First-principles data

crystal, space group, system, method, result
orthorhombic Co2RhNi3Zn6, "Immm, No. 71", -, DFT-HSE06, enthalpy of formation -0.1 eV/atom
AgLi2PS4, I-42m, +4.5% shear strain between [100] and [001], DFT-PBEsol, E(ε) − E(0) 1.825 meV per atom; τ_shear 0.677 GPa
tetragonal W2IrCu, "I4/mmm, No. 139", -, DFT-PBEsol, mean ρ0 × λ over crystal directions 7.556 10⁻¹⁶ Ω m²; (ρλ)_ab 6.216 10⁻¹⁶ Ω m²; ρλ product along [001] 13.28 10⁻¹⁶ Ω m²; ν (Hill average) 0.368
rhombohedral Co4P4Se3S, "R3, No. 146", -, LDA+U, electron band mass 2.40 mₑ